Calculated properties

DFT (PBEsol) run on Cd6SSe5 (space group #156), neutral vacancy on the Cd sublattice (site 2 of 6), calculated in a cell of 36 atoms (remark: doubtful: the moment doesn't fit the electron count, so bands are partly filled on this k-mesh) finished: total spin magnetic moment of the cell = 0.775 Bohr magnetons, maximum local spin moment = 0.076 Bohr magnetons
DFT (r2SCAN) run on ZB GaAs, neutral vacancy on the Ga sublattice, calculated in a cell of 32 atoms (remark: doubtful: the moment doesn't fit the electron count, so bands are partly filled on this k-mesh) finished: total spin magnetic moment of the cell = 1.889 Bohr magnetons, maximum local spin moment = 0.117 Bohr magnetons